{"formula": "aqueous conversion of [Ge(OH)3(H2O)2]⁺ (trigonal bipyramidal, singlet) to [Ge(OH)3(H2O)3]⁺ (octahedral, singlet)", "case": "reaction balanced with liquid water", "xc": "r2SCAN-D4/SMD//B3LYP-D4 with no outer waters", "remark": "not checked against measurements", "ΔG° at 25 °C [kJ/mol]": 16.2}
{"formula": "Si(100) 2×1 with both atoms of every dimer bearing one H", "case": "etch step (*Si)2(*SiH)SiH + H2O(g) + H2O(g) → (*Si)(*SiH)SiH(OH) + *SiH + H2O(g) (H2O breaking the Si-Si back bond, with a second H2O as the proton's relay), 1.18 nm² surface cell", "xc": "r2SCAN+rVV10", "interatomic Si-O distance in the activated complex (bond made by the reaction) [Å]": 1.72, "interatomic O-H distance in the activated complex (bond made by the reaction) [Å]": 1.03, "interatomic Si-H distance in the activated complex (bond made by the reaction) [Å]": 1.87, "r‡(O-H), shorter of two cleaved bonds [Å]": 1.16, "r‡(O-H), longer of two cleaved bonds [Å]": 1.48, "Si-Si distance at the transition state, a bond that the reaction breaks [Å]": 3.24}
{"formula": "a single Ir adatom on Rh(110)", "xc": "RPBE", "remark": "the same calculation in r2SCAN+rVV10 missed its lab check on barriers; functionals disagree on its spin", "adatom migration barrier for hopping in the most favorable direction [eV]": 0.655, "activation energy for adatom hopping in the second easiest direction [eV]": 1.547, "exchange diffusion barrier with a surface atom [eV]": 0.697}
{"formula": "NF3 on Ru(0001) bearing a (2×2) quarter layer of O at hcp sites", "case": "0.99 intact molecules per nm²", "xc": "r2SCAN+rVV10", "remark": "at best metastable, as a reacted form is lower in r2SCAN+rVV10", "adsorbate net charge from Bader analysis [e]": -0.08, "ΔWF on adsorption [eV]": -0.24}
{"formula": "gaseous [LiMe]2", "xc": "PBE0-D3(BJ)", "Li-C bond distance, center to ligand [Å]": 2.087, "IAO partial charge of the central Li atom [e]": 0.84, "central-atom Li charge from Bader charge analysis [e]": 0.89, "distance between the two central atoms [Å]": 2.156}
{"formula": "gas-phase dissociative ionization e⁻ + AlMe(NH2)2 → AlMe(NH2)⁺ + NH2 + 2 e⁻", "xc": "PBE0-D3(BJ)//ωB97X-D3(BJ)", "remark": "not checked against measurements", "0 K thermochemical threshold energy [eV]": 10.86}
{"formula": "the reaction CHOH* → CH* + OH* on W(110)", "xc": "rev-vdW-DF2", "remark": "this method missed its lab check", "activation barrier relative to the adsorbed reactant [eV]": 0.04}
{"formula": "α-BeO", "case": "Li in an interstitial position, charge +1, defect conc. 1E20 cm-3, w/o free-carrier scattering", "xc": "HSE06 (partly with r2SCAN force constants) + T-matrix and Boltzmann transport", "remark": "the same calculation in r2SCAN missed its lab check on dopants that give free carriers; the defect's scattering is probably a little low", "avg. phonon-defect relaxation rate 1/τ_def (f = 3 THz) [ns⁻¹]": 0.10, "avg. phonon-defect relaxation rate 1/τ_def (f = 4 THz) [ns⁻¹]": 0.36, "avg. phonon-defect relaxation rate 1/τ_def (f = 6 THz) [ns⁻¹]": 2.0, "avg. phonon-defect relaxation rate 1/τ_def (f = 8 THz) [ns⁻¹]": 7.0, "avg. phonon-defect relaxation rate 1/τ_def (f = 12 THz) [ns⁻¹]": 64, "avg. phonon-defect relaxation rate 1/τ_def (f = 16 THz) [ns⁻¹]": 96}
{"formula": "NiSi2P3", "sg": "Imm2", "case": "r2SCAN-relaxed structure, a < c < b", "xc": "DFT-r2SCAN", "ballistic conductance per unit area across the (111) plane [×10¹⁵ S/m²]": 0.275}
{"formula": "ionizing electron–CoBr(CO)2 collision producing CoBr(CO) + CO⁺ + 2e in the gas phase", "xc": "ωB97M-V//ωB97X-D3(BJ)", "remark": "not checked against measurements", "0 K thermochemical threshold energy [eV]": 15.06}
{"formula": "amorphous In-Ga-Zn oxide (In:Ga:Zn = 1:2:1)", "case": "O atom (bonded to 1 In, 1 Ga and 1 Zn; 3.79 Å from the defect) at interstitial H (charge -1; as H on metal; nearest metals Ga at 1.6 Å, Zn at 2.1 Å, Ga at 2.7 Å, Ga at 3.1 Å and Ga at 3.2 Å)", "xc": "DFT-r2SCAN", "remark": "not checked against measurements; a learned potential made the glass; usually not the lowest form at this charge; includes a lasting rearrangement of the glass; without the cell's charged background, about 0.2 eV higher per unit of positive charge; with the core hole its sign may differ", "initial-state O 1s core-level shift (CLS) from the mean O binding energy in the defect-free film [eV]": -0.85, "defect-induced initial-state shift in the O 1s binding energy of the same atom [eV]": -0.14}
{"formula": "non-crystalline Si3N4 functionalized with NH2 at 4.3 groups/nm² and NH at 4.3 groups/nm²", "case": "O atom (in C7H6O; bonded to C, and to Si of the surface) of reacted benzaldehyde (inserted into a surface Si-N bond), areal coverage of 0.86 per square nanometer", "xc": "HSE06 ΔSCF on r2SCAN+rVV10 geometries", "remark": "its lab check passed, but had no case like this; one small patch, and a learned potential made the glass; the surface is metastable, as it has a lower form; other products may be lower", "BE(O 1s) relative to E_vac of the surface prior to adsorption (single-line experimental calibration) [eV]": 536.51}
{"formula": "atomic H adsorbed on fluorinated rutile TiO2(110), with 5.2 terminal F and 5.2 bridging F per nm²", "case": "coverage 0.87 per nm²", "xc": "rev-vdW-DF2//r2SCAN+rVV10", "remark": "not checked against measurements; a self-trapped state could be lower; the gap nearly closes, so it's sensitive to the cell and method; depends on the slab's thickness; the surface is metastable, as it has a lower form", "adsorption energy (negative if bound) [eV]": -2.94, "adsorption energy using one-half the total energy of free H2 as the zero [eV]": -0.51}
{"formula": "amorphous In-Zn oxide (In:Zn = 2:1)", "case": "O atom (neighbours In at 2.09 Å (which has 4 O), In at 2.15 Å (6 O), In at 2.16 Å (3 O); 2.3 Å from the defect) at an O vacancy (charge 0; the missing O was bonded to 2 In and 2 Zn; nearest metals In at 1.7 Å, Zn at 2.2 Å, In at 2.4 Å, Zn at 2.6 Å and Zn at 3.3 Å)", "xc": "LAK on r2SCAN geometries", "remark": "such values missed their lab check; a learned potential made the glass", "oxygen-17 quadrupolar coupling C_Q [MHz]": 4.93, "electric-field-gradient (EFG) asymmetry η": 0.14}
{"formula": "rutile TiO2 with 2 Ti replaced by Sc and 1 oxygen vacancy in a supercell of 8 formula units", "case": "fully strained single-domain (101) epilayer on SnO2, lowest-energy configuration sampled, SG P1, axes as in ideal rutile, at 0 K and constant strain", "xc": "DFT-PBEsol", "remark": "the same calculation in r2SCAN+rVV10 missed its lab check; r2SCAN+rVV10 missed a lab check of how strain shifts anatase's soft mode; undoped rutile TiO2 comes out much too soft", "out-of-plane polarization change ΔP⊥ under a field of 1 MV/cm applied in the softer sense [μC cm⁻²]": 3.77, "stored energy density U (E = 1 MV/cm, out of plane, softer polarity) [J/cm³]": 1.87}
{"formula": "monoclinic Ga2O3", "case": "C at the Ga position, Wyckoff position 4i, 4-fold coordinated by O at 1.85 Å on average, Δμi = 0 for all elements (elemental references)", "xc": "DFT-HSE06", "remark": "not checked against measurements", "formation energy with the Fermi level at midgap [eV]": 2.83, "q minimizing the formation energy E_f(q) at EF = Eg/2 above the VBM [e]": 1, "defect formation energy at the valence band maximum (q = +1) [eV]": 0.71}
{"formula": "transition state of the gas-phase protolysis Rh(Me-amd)(CO)2 + HCl → RhCl(CO)2 + HMe-amd", "case": "singlet path; HMe-amd: N,N'-dimethylacetamidine, Me-amd: N,N'-dimethylacetamidinate", "xc": "ωB97X-D3(BJ)", "magnitude of the imaginary wavenumber [cm⁻¹]": 47, "net Hirshfeld charge on the first reactant moiety [e]": 0.42}
{"formula": "ZrSi", "sg": "Cmcm", "case": "stoichiometric crystal", "xc": "RPBE + transition-state theory with r2SCAN vibrations", "remark": "the same calculation in r2SCAN missed its lab check on diffusion in compounds; a lower path may exist", "Arrhenius activation energy of the a-axis net-transport diffusion coefficient (not the tracer one) of Si at 300 °C [eV]": 5.58, "log₁₀(Da / cm² s⁻¹) for net Si transport at 100 °C (non-tracer)": -74.7, "log₁₀(Da / cm² s⁻¹) for net Si transport at 300 °C (non-tracer)": -48.5, "log₁₀(Da / cm² s⁻¹) for net Si transport at 400 °C (non-tracer)": -41.2}
{"formula": "amorphous oxide of Ga and Zn in the atomic ratio 1:2", "case": "Zn atom (bonded to 4 O at 1.93 to 2.02 Å), defect-free, melt-quenched sample 1", "xc": "LAK on r2SCAN geometries", "remark": "such values missed their lab check; a learned potential made the glass", "QCC C_Q for Zn-67 [MHz]": 16.2}
{"formula": "Si(nPr)Cl3 adsorbed on bare Cu2O(111)", "case": "coverage 0.81 per nm², reacted: split into SiC3H7Cl2 (on Cu and O) and Cl (on Cu), 1 Si-Cl bond opened", "xc": "RPBE-D3//r2SCAN+rVV10", "remark": "not checked against measurements; other products may be lower", "energy of reactive adsorption from the gas phase, negative for exothermic adsorption [eV]": -2.44}
{"formula": "the gas-phase reaction CoCp(C2H4)2 → CoCp(C2H4) + C2H4", "xc": "a collision-limit estimate on ωB97M-V//PBE0-D3(BJ)", "remark": "not checked against measurements; unsure, as CCSD(T) disagrees; at the collision or kT/h limit", "log₁₀ of the upper-bound high-pressure-limit rate coefficient in s⁻¹ at 200 °C": 13.0, "log₁₀ of the upper-bound high-pressure-limit rate coefficient in s⁻¹ at 300 °C": 13.1, "log₁₀ of the upper-bound high-pressure-limit rate coefficient in s⁻¹ at 400 °C": 13.1}
{"formula": "the reaction Rh(CH3CH(CH2)CH3)(CO)2* → Rh(CH3C(CH2)CH3)(CO)2* + H* on Al/Rh-terminated RhAl(110)", "xc": "harmonic transition-state theory on r2SCAN+rVV10//rev-vdW-DF2", "remark": "the same calculation in rev-vdW-DF2 missed its lab check on barriers; the barrier may be too low, as DFT didn't follow the whole path", "base-10 logarithm of the forward reaction rate constant in s⁻¹ at 200 °C": 11.6, "base-10 logarithm of the forward reaction rate constant in s⁻¹ at 300 °C": 11.9, "base-10 logarithm of the forward reaction rate constant in s⁻¹ at 400 °C": 12.1, "log10 of the reverse reaction rate per site in s⁻¹ at unit coverages and 300 °C": 2.5}
{"formula": "Ge-doped Cu Σ5 (310)[001] symmetric tilt grain boundary (fcc)", "case": "1 solute atom per 0.81 nm²", "xc": "DFT-r2SCAN", "remark": "only its sign was checked against measurements", "Rice-Wang strengthening energy per solute atom (positive = strengthening, negative = embrittling), solute in its most stable site on either fracture surface [eV]": -0.60, "change in work of separation per area, solute in the most favourable surface site on either side of the fracture [J m⁻²]": -0.12}
{"formula": "P63mc ZnO containing 1.2×10²¹ cm⁻³ of Y_Zn substitutional defects (2.78% of Zn sites)", "case": "periodic neutral impurities, r2SCAN lattice of the undoped host, spin-orbit coupling neglected", "xc": "TASK on r2SCAN geometries", "remark": "not checked against measurements", "height of the Fermi level above the conduction band bottom for rigid-band doping of the pure crystal to the same free-electron density [eV]": 1.139, "rigid-band density of states at the Fermi level of the undoped host at the same electron concentration [per eV per cm³]": 2e+21}
{"formula": "amorphous SiO2 with 4.1 OH per nm²", "case": "reaction [C4H12NSi]* + Ru(C6H6)(chd) → [C4H12NSi]Ru(C6H6)* + chd (Ru(C6H6)(chd) = (benzene)(1,3-cyclohexadiene)ruthenium) at a full inhibitor layer of bis(dimethylamino)dimethylsilane (bound by SiMe2(NMe2)2 + H* → SiC4H12N* + C2H7N; 2.1 per nm²), 1.45 nm² cell, gas at 10 Pa", "xc": "transition-state theory on ωB97M-V//r2SCAN+rVV10", "remark": "not checked against measurements; from a constrained structure, not a true saddle; one patch of a glass that a learned potential made; the separated products may be too high; the slab has a lower form; the true top may be higher; with estimated vibrations", "log10(r_net / s⁻¹) per site at 150 °C, competing reactions neglected": -30.7, "log10(r_net / s⁻¹) per site at 250 °C, competing reactions neglected": -25.2, "log10(r_net / s⁻¹) per site at 350 °C, competing reactions neglected": -21.3}
{"formula": "the gas-phase dissociative ionization e⁻ + C2HF → CF + CH⁺ + 2 e⁻", "case": "parent molecule: fluoroacetylene", "xc": "PBE0-D3(BJ)//ωB97X-D3(BJ)", "0 K thermochemical threshold energy [eV]": 18.63}
{"formula": "polar Pca2₁ phase of ZrO2 with 6.25 cat.% Cd and compensating vacancies on 3.12% of O sites", "case": "unstressed, one Zr30Cd2O62 SQS, uniform polarization inversion, polar → tetragonal → reversed polar", "xc": "DFT (LDA)", "remark": "not checked against measurements", "ferroelectric switching barrier [meV per formula unit]": 26.9, "energy of the switched state relative to the initial state, with the dopant sites unchanged [meV per formula unit]": 22.4, "Ps = ΔP/2 along the c axis [μC cm⁻²]": 46.8}
{"formula": "the gas-phase reaction Mg(EtCp)2 + NH3 → Mg(EtCp)(NH2) + EtCpH", "xc": "ωB97M-V//PBE0-D3(BJ)", "remark": "not checked against measurements", "ΔH_298K for the reaction [kJ/mol]": 94.5, "free energy change ΔG for the reaction at 298 K, 1 bar [kJ/mol]": 75, "free energy change ΔG for the reaction at 500 K, 1 bar [kJ/mol]": 62, "free energy change ΔG for the reaction at 700 K, 1 bar [kJ/mol]": 48}
{"formula": "HN(CH3)2_ads on molybdenum (111)", "xc": "rev-vdW-DF2", "change in zero-point energy upon adsorption [eV]": 0.06, "q_ads (Bader) [e]": 0.01, "work function change upon adsorption at one adsorbate per 1.2 nm² [eV]": -0.69, "wavenumber of the stiffest harmonic adsorbate mode [cm⁻¹]": 3294}
{"formula": "bare Pt(111)", "case": "reaction RuCp2 → C10H9Ru* + H* (by C-H scission; RuCp2 = bis(cyclopentadienyl)ruthenium), 1.07 nm² cell", "xc": "optB88-vdW//r2SCAN+rVV10", "remark": "r2SCAN+rVV10 missed its lab check on barriers; a higher saddle may lie on the way; crowded by its periodic images; its electronic state is in doubt; the adsorbed molecule has a nearly broken bond", "Ea from the adsorbed state [eV]": 1.04}
{"formula": "IrF6_ads on iridium (211)", "xc": "detailed balance with unit sticking on rev-vdW-DF2", "remark": "this method missed its lab check on binding energies; some starts fell apart, so it may be short-lived", "log10 of the thermal desorption rate constant k_des in s⁻¹ at 200 °C": -14.2, "log10 of the thermal desorption rate constant k_des in s⁻¹ at 300 °C": -8.9, "log10 of the thermal desorption rate constant k_des in s⁻¹ at 400 °C": -5.2}
{"formula": "an isolated pair of neutral Ta and Tl atoms", "case": "lowest electronic state found, spin-unrestricted", "xc": "scalar-relativistic MP2", "remark": "unlike r2SCAN's", "excess of α over β electrons at an interatomic distance of 1.8 Å": 0.00, "excess of α over β electrons at an interatomic distance of 2 Å": 0.00, "excess of α over β electrons at an interatomic distance of 2.2 Å": 0.00, "excess of α over β electrons at an interatomic distance of 2.4 Å": 0.00}